{"formula": "Pt₂AuAl (101)", "sg": "P4/mmm, tetragonal", "case": "outermost layer a half layer of Au, subsurface Pt", "xc": "r2SCAN", "vertical relaxation of surface gold (negative towards the centre of the slab) [angstrom]": -0.08}
{"formula": "AuSn", "sg": "P21/m", "case": "(100) surface, ending in Au over Sn", "xc": "r2SCAN", "surface energy per unit area [J/m2]": 0.69}
{"formula": "KBaYSi2O7", "sg": "P21/c", "case": "Al on Si's site, site 4e at 0.33 0.73 0.38", "xc": "r2SCAN with HSE06 band edges", "photoluminescence linewidth at 300 K for recombination of a conduction-band electron with the defect in charge state 0 [eV]": 0.59}
{"formula": "CuGaSeS", "sg": "I2₁2₁2₁, orthorhombic", "case": "H in an interstitial position, growth conditions giving the lowest defect formation energy", "xc": "r2SCAN with HSE06 band edges", "defect formation energy of the +1 charge state for EF at the valence band edge [eV]": 1.02, "defect formation energy of the -1 charge state for EF at the valence band edge [eV]": 3.20}
{"formula": "bixbyite In2O3", "sg": "Ia-3", "case": "Hf on In's site next to Zn on In's site", "xc": "PBE0", "E_bind (positive means attraction) for Hf_{In}⁺ + Zn_{In}⁰ -> (Hf_{In}–Zn_{In})⁺ [eV]": 0.14, "E_bind (positive means attraction) for Hf_{In}⁺ + Zn_{In}⁻ -> (Hf_{In}–Zn_{In})⁰ [eV]": 0.48}
{"formula": "wurtzite GaN", "sg": "P63mc", "case": "interstitial N next to interstitial N", "xc": "r2SCAN", "remark": "at or just beyond a band edge in HSE06", "(0/-) acceptor level above the valence band [eV]": 2.61}
{"formula": "Cs₃PuO₄(OH)₂·3H₂O (111)", "sg": "C2/c, monoclinic", "case": "outermost layer H (out of OH), subsurface O (out of OH), H (out of OH), CsH, H, O (out of OH) and H", "xc": "r2SCAN", "filled surface-state level above Ev [eV]": 0.18, "unoccupied surface-state position below the conduction band edge [eV]": 0.18, "mean in-plane tensile surface stress [N/m]": 0.4}
{"formula": "karrooite (MgTi₂O₅)", "sg": "Cmcm, orthorhombic", "case": "substitutional Cl on the O site, Wyckoff position 8f (0, 0.05, 0.11)", "xc": "r2SCAN with HSE06 band edges", "remark": "further charges may be stable", "zero-phonon line for hole capture in charge state 0 [eV]": 3.97, "Franck-Condon shift dFC for capture of a hole by a center of charge 0 [eV]": 0.71, "average phonon energy for hole capture in charge state 0 [meV]": 82, "lower bound to the Huang-Rhys S factor for hole capture at a centre in charge state 0": 8.7, "ΔEb (classical, nonradiative hole capture, q = 0) [eV]": 3.71, "emission maximum assuming radiative hole capture by a center of charge 0 [eV]": 3.25}